First-principles data

## ZnInGaO4 (#160), oxygen-site phosphorus, 1 × 10²⁰ cm⁻³ defects in charge state +1, phosphorus relaxed away from the oxygen site surrounded by 3 Ga and 1 Zn, ordered structural model, phonon scattering by carriers ignored, mean over crystal directions
PBEsol (partly with r²SCAN force constants) + T-matrix and Boltzmann transport results
remark: the same calculation in r2SCAN missed its lab check on dopants that give free carriers; the defect's scattering is probably a little low; the real, disordered material conducts heat much less well
lattice thermal conductivity at 300 K with defect scattering from force-constant changes only: 17.7 W/m-K

## BF3 on dehydrated amorphous SiO2 with strained, exposed Si and 1.4 free OH/nm², adsorbed without dissociation, 0.69/nm²
rev-vdW-DF2//r²SCAN+rVV10 results
remark: the same calculation in r2SCAN+rVV10 missed its lab check; one small patch, and a learned potential made the glass; the surface is metastable, as it has a lower form; at best metastable, as a reacted form is lower in r2SCAN+rVV10
adsorption energy (negative if bound): -0.59 eV